Computed values

At the HSE06-D3(BJ)//r2SCAN+rVV10 level, the reaction GeH4(g) + Cl* → GeH3* + HCl(g) (exchange with a surface group; the two bonds swap partners) at a surface Si atom on (2×1) phase of Cl-covered Si(001) (lateral cell area of 2.36 nm²) (remark: not checked against measurements; includes a rearrangement after desorption) shows an E_des of the gaseous product of -0.13 eV.
According to rev-vdW-DF2//r2SCAN+rVV10, the etch step (*O)2Si(OH)2 + HF(g) + NH3(g) → (*O)SiF(OH)2 + *OH + NH3(g) (HF breaking the Si-O back bond, with NH3 as the proton's relay) on hydroxylated α-quartz SiO₂(0001) surface with a geminal silanol density of 9.7 OH/nm² (A = 1.44 nm² per surface cell) (remark: not checked against measurements; a better way to the gas may need less) has a desorption energy (E_des) of the gas-phase product of 0.56 eV.